Simulation summary

Within transition-state theory on r2SCAN+rVV10 (no better than guessing on published processes), the initial uptake of RuO4 with no inhibitor on non-crystalline WO$_3$ bearing 4.1 surface OH per nm² to mimic the native oxide of W metal in comparison with non-crystalline SiO$_2$ bearing 4.1 surface OH per nm² (partial pressure of the precursor: 10 Pa) (remark: this method missed its lab check on sticking probabilities; first steps on ideal surfaces, not a film's selectivity; one patch of a glass that a learned potential made; the limits are for a further step that takes 1 s or no time; the slab has a lower form; this approach missed its lab check on selectivity; uptake on oxidised W may be too low) is found to have a lower limit of log10 of the uptake rate on oxidized W over that on SiO$_2$ at 150 °C of -8.7, a lower limit of log10 of the uptake rate on oxidized W over that on SiO$_2$ at 250 °C of -9.3, a lower limit of log10 of the uptake rate on oxidized W over that on SiO$_2$ at 350 °C of -9.6, an upper bound on log10(r$_{ox}$-W/r_SiO$_2$) at 150 °C of 11.8, an upper bound on log10(r$_{ox}$-W/r_SiO$_2$) at 250 °C of 11.9 and an upper bound on log10(r$_{ox}$-W/r_SiO$_2$) at 350 °C of 11.9.